Computed values

Crystal & Symmetry & System & Theory & Calculated electronic band gap [eV] \\
\hline
Mg7 N6 Si1 & Ibam, no. 72 & - & DFT-r2SCAN & 2.2 \\
Be2Sn2As3P & C2 & - & DFT-HSE06 & 1.4 \\
Co1 La4 O8 & Cmmm, no. 65 & - & DFT-HSE06 & 2.5 \\
O3 Sn2 & R-3, no. 148 & - & evGW0 & 4.1 \\
S1 Se2 Zn3 & Cc, no. 9 & - & an optimally tuned hybrid with spin-orbit coupling & 3.2 \\
SrMg7Zn24O32 & P1 & - & r2SCANh & 2.7 \\
CaC2-type BaO2 & - & start: r²SCAN & GW (G0W0@r2SCAN) & 4.7 \\
Ba3 S4 Sn1 & Pm-3m, no. 221 & - & DFT-HSE06 & 1.4 \\
C14 I3 In1 O14 Re4 & C2/c, no. 15 & - & DFT-HSE06 & 2.6 \\
chalcopyrite BeSnAs2 & - & - & evGW0 & 1.6 \\
Lu2 O7 V2 & P-1, no. 2 & - & r2SCAN+U & 0.7 \\
CaInF5 & C2/c & - & DFT-HSE06 & 7.4 \\
Mg3 Pd4 Sb1 & R-3m, no. 166 & - & DFT-r2SCAN & 0.0 \\
defect chalcopyrite ZnAl2Te4 & - & - & DFT-HSE06 & 2.5 \\
Ba3(AsO4)2 & R-3m & - & DFT-HSE06 & 6.3 \\
Al1 In2 N3 & Cmc21, no. 36 & - & DFT-HSE06 & 1.8 \\